{"formula": "a CuInP2S6-type monolayer of CuAlP2Se6", "case": "uniform polarization reversal at fixed lattice", "xc": "LDA", "remark": "not checked against measurements", "switching energy barrier [meV per 10-atom cell]": 1.43}